GGA-PBEsol run on Al₅MoTi₂ [Pmmm] finished: Debye temperature (elastic) = 539.8 K
PET-OMAD-S+D3(BJ) (machine-learned potential) run on ScPSe₃ [P2₁/m] finished: bulk modulus = 45 GPa
GGA-PBEsol run on HgNaCsSe₂ [I4̄m2] (remark: without LO-TO splitting) finished: maximum zone-center phonon frequency (no LO-TO splitting) = 228 cm⁻¹
r2SCAN meta-GGA run on AgCu₃ [I4/mmm] finished: ρ = 9.576 g cm⁻³, avg. NN distance r_NN = 2.635 angstrom, cell parameter a = 3.727 angstrom, c-axis lattice parameter = 7.453 angstrom, ⟨d⟩ from the Cu site to its 12 NNs = 2.635 angstrom